When monoclinic AsP₃ in Cm, #8 is calculated with r2SCAN+D3(BJ), the density of states within about 0.2 eV of the Fermi energy is 0.057 states/eV per atom.